Computed values

We ran r²SCAN+U+rVV10 on SrNiO3 (C2/c) and found that its net magnetic moment is 0.0 μB/atom.
When LiCu3Bi8Te2 (R-3m, #166) is calculated with r²SCAN+rVV10, the net magnetic moment is 0.0 μB/atom.
When YTa3O9 (P2_1/m, #11) is calculated with r2SCAN, the net magnetic moment is 0.0 μB/atom.
We ran r2SCAN on BiCuTeSe (R3m, #160) and found that its net magnetic moment is 0.0 μB/atom.
We ran r²SCAN+rVV10 on Na2AgSb2 (C2/m) and found that its net magnetic moment is 0.0 μB/atom.
We ran r2SCAN on Sr2Y3N3H4 (I4/mmm, #139) and found that its net magnetic moment is 0.0 μB/atom.
When KMn4O8 (Cm, #8) is calculated with r2SCAN, the net magnetic moment is 0.1 μB/atom.
We ran r²SCAN+rVV10 on ScAl5C4O (R3m) and found that its net magnetic moment is 0.0 μB/atom.
We ran HSE06 on GaAl4As5 (R3m) and found that its net magnetic moment is 0.0 μB/atom.
We ran r2SCAN on HfB2O5 (Pbcn, #60) and found that its net magnetic moment is 0.0 μB/atom.
When neodymium oxyhydride (F-43m, #216) is calculated with r²SCAN+rVV10 (remark: 4f moments left out), the net magnetic moment is 0.0 μB/atom.
When MgTeBr (P2/m, #10) is calculated with r²SCAN+rVV10, the net magnetic moment is 0.0 μB/atom.
We ran r2SCAN on stannite-type Cu2ZnGeTe4 and found that its net magnetic moment is 0.0 μB/atom.
When Ta3Bi13H4 (Pmma, #51) is calculated with r2SCAN, the net magnetic moment is 0.0 μB/atom.
When V11RuSi4 (I-42m, #121) is calculated with r2SCAN, the net magnetic moment is 0.0 μB/atom.
When TaReO6 (P1, #1) is calculated with r²SCAN+rVV10, the net magnetic moment is 0.0 μB/atom.
When BaAg8 (Cmcm) is calculated with PBEsol, the net magnetic moment is 0.0 μB/atom.
We ran r2SCAN on Sc2B4O9 (C2, #5) and found that its net magnetic moment is 0.0 μB/atom.
When BeGeP2 (I-42d) is calculated with r²SCAN+rVV10, the net magnetic moment is 0.0 μB/atom.
We ran r2SCAN on HfO2 (Pa-3) and found that its net magnetic moment is 0.0 μB/atom.
When PbLaGaTiO6 (R3, #146) is calculated with r²SCANh, the net magnetic moment is 0.0 μB/atom.
We ran r2SCAN on MoGa5 (I4/mcm, #140) and found that its net magnetic moment is 0.0 μB/atom.
When BaZrTe3 (P6_3/mmc, #194) is calculated with r²SCAN+rVV10, the net magnetic moment is 0.0 μB/atom.
When Ra4Ba4PtHf7O24 (P-43m, #215) is calculated with r²SCAN+rVV10, the net magnetic moment is 0.0 μB/atom.